| compound | space group | case | method | remark | result |
|---|---|---|---|---|---|
| Y4ScS5 | I4/mmm, No. 139 | neutral vacant sulfur site (next to 1 Sc and 5 Y), relative to the pure elements, supercell of 50 atoms | MACE-MPA-0 (machine-learned potential) | - | formation energy 3.8 eV |
| Ag2Zn2TeO6 | C2/m, No. 12 | - | BEEF-vdW | - | calculated widest DOS gap near the Fermi level EF 0.872 eV; calculated energy gap between occupied and unoccupied states 0.872 eV |
| Na2Cu2ZrS4(001) surface | C2/m, No. 12 | 19.5 Å slab | HSE06 | - | calculated band gap 1.0 eV |
| SbS2 | C2/m, No. 12 | nanosheet, 2 ML | r²SCAN+rVV10 | doubtful | ionization energy 5.3 eV |
| Heusler MnCo2Si | Fm-3m, No. 225 | substitutional tungsten impurity at the manganese site, 1 in every 8 substituted | HSE06 | doubtful: it includes the strain energy of another functional's geometry | substitution energy E_sub 0.0 eV |
| Sr3Sn2O7 | Cmcm, No. 63 | substitutional phosphorus impurity at the oxygen site (site 2 of 4), 1 in every 14 substituted | DD-RSH-CAM | doubtful: a hybrid seldom loses a moment, so this one has probably kept a false state from its start | calculated widest DOS gap near the Fermi level EF 0.909 eV; calculated energy gap between occupied and unoccupied states 0.000 eV; total spin moment ms of the cell 0.000 μ_B; maximum site-projected spin moment 0.000 μ_B |
| SnC | R-3m | (11-20) surface, 7.1 Å film | PBEsol | - | DOS within ~0.2 eV of EF 0.163 states/eV per atom |
| MgCdSeTe | R3m, No. 160 | - | HISS+SOC | - | calculated band gap 1.8 eV |
| palmierite-type Ba3Nb2O8 | - | substitutional sodium impurity at the niobium site, 1 in every 4 substituted | PBEsol | - | total spin moment ms of the cell 4 μ_B; maximum site-projected spin moment 0.941 μ_B |
| Ga3AlSeTe5(010) surface | Cm, No. 8 | 6.2 Å slab | HISS | - | conduction band minimum below the vacuum level 3.9 eV |
| Ca2AlTaO6(010) surface | P21/c, No. 14 | 5.4 Å slab | HSE06 | - | surface formation energy 1.2 J/m2 |
| Fe2PdNi | I4/mmm | (100) surface, 7.2 Å film | HSEsol | doubtful: the cells may be in different spin or electronic states, so their differences needn't come from the stated change | DOS within ~0.2 eV of EF 0.333 states/eV per atom; DOS spin polarization near EF -39.28 % |
| Y6As2Sb3Bi | P-1 | Ge substituting for Sb (site 2 of 2), 1 in 12 | r2SCAN | - | DOS within ~0.4 eV of EF 0.149 states/eV per atom |
| Mg3RhGa2 | Immm | (010) surface, 8.8 Å film | HSE06 | - | work function φ 4.2 eV |
| Mn5Fe2 | C2/c | (001) surface, 15.6 Å film | PBEsol | doubtful | magnetic moment 0.1 μ_B/atom |
| CaHf4S8 | R-3m | Cr substituting for Hf (site 1 of 2), 1 in 8 | r2SCAN | - | substitution energy E_sub 2.0 eV |